DFT results

Compound; Symmetry; Functional; Volume [Å³/atom]
trigonal AlIn2P3; P3m1; GFN1-xTB (tight binding); 25